Computed values

Within DFT-r2SCAN, Ca5Sb3F (Pnma) is found to have an E$_{f}$ of -1.8 eV per atom.

Within DFT-r2SCAN, C49 HfSi$_{2}$ (Cmcm, orthorhombic) is found to have an E$_{f}$ of -0.6 eV per atom.

ThFeH$_{6}$ (R$\bar{3}$m, rhombohedral) was studied in DFT-r2SCAN, where its E$_{f}$ equals -0.4 eV per atom.

wurtzite GaAs was studied in DFT-r2SCAN, where its E$_{f}$ equals -0.4 eV per atom. When GaAs (zincblende, F-43m) is measured, the formation enthalpy is -74 kJ/mol.

LuOI (P4/nmm, tetragonal) was studied in r2SCAN+rVV10, where its E$_{f}$ equals -3.0 eV per atom.

Within HSE06+D3, LiBaBi (P63/mmc) is found to have an E$_{f}$ of -1.1 eV per atom.

InSnO$_{3}$F (P4$_{2}$/m, tetragonal) was studied in DFT-r2SCAN, where its E$_{f}$ equals -1.9 eV per atom.

Within r2SCAN+rVV10, CsCdPO4 (P31c) is found to have an E$_{f}$ of -2.2 eV per atom.

Within r2SCAN+rVV10, GdOCl (R-3m) is found to have an E$_{f}$ of -3.4 eV per atom. As measured, GdOCl (tetragonal, P4/nmm) has a formation enthalpy of -983.7 kJ/mol (298 K).

Within DFT-r2SCAN, ordered MgHf$_{0.5}$Zr$_{0.5}$As$_{2}$ (I$\bar{4}$m2, tetragonal) is found to have an E$_{f}$ of -0.9 eV per atom.

YIr$_{4}$B$_{4}$ (P4$_{2}$/n, tetragonal) was studied in DFT-r2SCAN, where its E$_{f}$ equals -0.6 eV per atom.

Within r2SCAN+rVV10, BaS$_{2}$ (C2/c, monoclinic) is found to have an E$_{f}$ of -1.7 eV per atom.

Within DFT-r2SCAN, MgCoGe (P4/nmm, tetragonal) is found to have an E$_{f}$ of -0.2 eV per atom.

Within DFT-PBE, BaBe2Ge2 (I4/mmm) is found to have an E$_{f}$ of -0.2 eV per atom.

CuCd$_{7}$Rh$_{15}$TiO$_{32}$ (R3m, rhombohedral) was studied in DFT-r2SCAN, where its E$_{f}$ equals -1.1 eV per atom.

Within r2SCAN+U, SrCrO$_{3}$ (P4/mmm, tetragonal) is found to have an E$_{f}$ of -2.6 eV per atom.